{"formula": "Pb3Sn3Se2Te4", "sg": "P-1", "xc": "PBE0", "calculated largest gap near EF [eV]": 1.015, "calculated occupied-unoccupied gap [eV]": 1.015}
{"formula": "Sr3IrO6", "sg": "P21/c", "case": "neutral Sr vacancy (8-fold site), 40-atom cell", "xc": "r2SCAN+D3(BJ)-ATM", "remark": "not the ground state", "calculated largest gap near EF [eV]": 0.271, "calculated occupied-unoccupied gap [eV]": 0.000}